r2SCAN predicts that HfTi2Ga2 [P4/mbm] has a net magnetic moment μ of 0.00 μ_B/atom.
r2SCAN gives FeNi2Ir [I-4m2] a net magnetic moment μ of 0.00 μ_B/atom.
r2SCAN+rVV10 predicts that Na3Mn2Se4 [C2/c] has a net magnetic moment μ of 0.00 μ_B/atom.
r2SCAN+U+rVV10 predicts that V2O3F3 [Cm] has a net magnetic moment μ of 0.00 μ_B/atom.
r2SCAN+rVV10 gives Cs2NbI2Br4 [I4/mmm] a net magnetic moment μ of 0.11 μ_B/atom.
r2SCAN+rVV10 gives K2Ag2NpTe4 [C2/m] a net magnetic moment μ of 0.00 μ_B/atom.
r2SCAN+rVV10 gives FeNbSe3 [P21/m] a net magnetic moment μ of 0.00 μ_B/atom.
r2SCAN predicts that YCoNi2 [R-3m] has a net magnetic moment μ of 0.50 μ_B/atom.